Compound; Symmetry; Case; Theory; Result
Zr2PdAl3; P63/mmc; -; GAM; calculated band gap 0.00 eV
Zr2Mo3Si4; P21/c; (010)-oriented surface, t_film = 10.1 Å; DFT (r2SCAN); surface energy 2.36 J/m²